DFT results

Ge(111) contacted by TiAl was studied in r2SCAN, where its interfacial energy γ equals 0.26 J m⁻².

ZrPd3 on 4H-SiC(000-1) was studied in r2SCAN, where its interfacial energy γ equals 1.44 J m⁻².

Within r2SCAN, TiRh3 on 3C-SiC(110) is found to have an interfacial energy γ of 1.58 J m⁻².

Within r2SCAN, 3C-SiC(100) contacted by α-FeSi2 is found to have an interfacial energy γ of 2.18 J m⁻².

VPt2 on α-Ga2O3(11-20) was studied in r2SCAN, where its interfacial energy γ equals 1.17 J m⁻².

Within r2SCAN, GaN(000-1) contacted by NiP3 is found to have an interfacial energy γ of 1.75 J m⁻².

BP(001) contacted by NbNi3 was studied in r2SCAN, where its interfacial energy γ equals 1.12 J m⁻².

O-terminated diamond(111) contacted by Rh was studied in r2SCAN, where its interfacial energy γ equals -0.16 J m⁻².